[GGA-PBEsol] (100)-oriented tetragonal RhCuAl4 surface (space group I422), 6.0 Å thick film (remark: doubtful): density of states within about 0.2 eV of the Fermi level = 0.412 states/eV per atom
[GGA-PBE] (10-10)-oriented trigonal Ti4Al2CN surface (space group P-3m1), 5.3 Å thick film: density of states within about 0.2 eV of the Fermi level = 0.831 states/eV per atom
[LDA] (100)-oriented monoclinic TiMo6 surface (space group C2/m), 8.9 Å thick film: density of states within about 0.2 eV of the Fermi level = 0.729 states/eV per atom
[LDA] (010)-oriented orthorhombic CoNiGe2 surface (space group Pmn2_1), 16.0 Å thick film: density of states within about 0.2 eV of the Fermi level = 0.699 states/eV per atom
[r²SCAN] PtNiAl2 (space group Pmn21), (100) surface, 6.2 Å film: density of states within about 0.2 eV of the Fermi level = 0.361 states/eV per atom
[GGA-PBE] MnTiAsSb (space group P3m1), (11-20) surface, 3.7 Å film: density of states within about 0.2 eV of the Fermi level = 0.486 states/eV per atom, spin polarisation near the Fermi level = -13.32 %, largest spin moment on one atom = 3.605 μB
[GGA-PBEsol] NiSi, (001) slab, ca. 11 Å thick, outermost silicon exchanged for germanium: density of states within about 0.2 eV of the Fermi level = 0.396 states/eV per atom
[GGA-PBE] Li2MnCoAs2 (space group P-4m2), (001) surface, 6.2 Å film (remark: doubtful): density of states within about 0.2 eV of the Fermi level = 0.525 states/eV per atom, spin polarisation near the Fermi level = -22.38 %, largest spin moment on one atom = 2.257 μB
[GGA-PBEsol] TiIrSi2, (010) film, about 9 Å thick (on the ordered crystal's own axes), with Ge for the outermost Si: density of states within about 0.2 eV of the Fermi level = 0.663 states/eV per atom
[PBE+D3(BJ)+SOC] Bi, (0001) slab, ca. 8 Å thick, outermost bismuth exchanged for tin: density of states within about 0.2 eV of the Fermi level = 0.714 states/eV per atom
[GGA-PBE] (001)-oriented delta′-Ti2N surface, 8.8 Å thick film: density of states within about 0.2 eV of the Fermi level = 0.551 states/eV per atom
[GGA-PBE] TaNbC2 (space group P-6m2), (11-20) surface, 7.4 Å film: density of states within about 0.2 eV of the Fermi level = 0.518 states/eV per atom
[GGA-PBEsol] orthorhombic ScTaAl2 (space group Pmn2_1): density of states within about 0.2 eV of the Fermi level = 0.628 states/eV per atom
[GGA-PBE] (110)-oriented tetragonal HfZr2N3 surface (space group I4/mmm), 4.6 Å thick film: density of states within about 0.2 eV of the Fermi level = 0.473 states/eV per atom
[PBE+D3(BJ)] (110)-oriented cubic AuCdSb surface (space group F-43m), 11.8 Å thick film: density of states within about 0.2 eV of the Fermi level = 0.352 states/eV per atom
[PBE+D3(BJ)] trigonal Ti3SnSe8 (space group P-3m1), 2D sheet, layer number N = 1 (remark: doubtful): density of states within about 0.2 eV of the Fermi level = 0.221 states/eV per atom
[r²SCAN] (001)-oriented Cu surface, 10.7 Å thick film (remark: doubtful): density of states within about 0.2 eV of the Fermi level = 0.315 states/eV per atom
[r2SCAN+D3(BJ)-ATM] monoclinic NbSnS4 (space group P2/m), 2D sheet, N = 2 layers: density of states within about 0.2 eV of the Fermi level = 0.433 states/eV per atom
[r2SCAN+SOC] (100)-oriented tetragonal Na2Au surface (space group I4/mcm), 14.8 Å thick film (remark: doubtful): density of states within about 0.2 eV of the Fermi level = 0.309 states/eV per atom
[rev-vdW-DF2] (001)-oriented rocksalt ZrN surface, 9.1 Å thick film: density of states within about 0.2 eV of the Fermi level = 0.464 states/eV per atom
[GGA-PBEsol] GeSi4C (space group P3m1), (11-20) surface, 5.4 Å film: density of states within about 0.2 eV of the Fermi level = 0.205 states/eV per atom
[GGA-PBEsol] CuZr2 (space group I4/mmm), (001) surface, 22.1 Å film: density of states within about 0.2 eV of the Fermi level = 1.095 states/eV per atom
[GGA-PBE] (110)-oriented cubic MnPtAs surface (space group F-43m), 8.4 Å thick film: density of states within about 0.2 eV of the Fermi level = 0.380 states/eV per atom, spin polarisation near the Fermi level = 58.82 %, largest spin moment on one atom = 3.905 μB
[GGA-PBEsol] (100)-oriented tetragonal ThBi2 surface (space group P4/nmm), 6.8 Å thick film: density of states within about 0.2 eV of the Fermi level = 0.890 states/eV per atom
[r²SCAN] (110)-oriented tetragonal Hf2TiC3 surface (space group I4/mmm), 4.5 Å thick film: density of states within about 0.2 eV of the Fermi level = 0.122 states/eV per atom
[r²SCAN] (001)-oriented orthorhombic PtSi surface (space group Pnma), 11.8 Å thick film: density of states within about 0.2 eV of the Fermi level = 0.258 states/eV per atom
[GGA-PBEsol] SrFe2As2 (space group I4/mmm): density of states within about 0.2 eV of the Fermi level = 0.566 states/eV per atom
[PW91] Ag3Sn (space group Pmmn), (100) surface, 9.6 Å film: density of states within about 0.2 eV of the Fermi level = 0.275 states/eV per atom
[LDA] tetragonal Fe2AsI (space group P4mm), 2D sheet, N = 2 layers: density of states within about 0.2 eV of the Fermi level = 0.641 states/eV per atom, spin polarisation near the Fermi level = 5.60 %, largest spin moment on one atom = 2.283 μB
[GGA-PBE] TiZn, (110) slab, ca. 9 Å thick, outermost zinc exchanged for palladium: density of states within about 0.2 eV of the Fermi level = 0.904 states/eV per atom
[AM05] (11-20)-oriented hexagonal Cr2CO surface (space group P-6m2), 4.1 Å thick film (remark: doubtful): density of states within about 0.2 eV of the Fermi level = 0.978 states/eV per atom
[rev-vdW-DF2] orthorhombic PtPdSi2 (space group Pmn2_1): density of states within about 0.2 eV of the Fermi level = 0.241 states/eV per atom